Simulation summary

When 27R-silicon carbide is calculated with AMSET (on r2SCAN's bands), the mobility of electrons in the photodiode is 1545.7 cm²/(V s) and the mobility of holes in the photodiode is 322.0 cm²/(V s).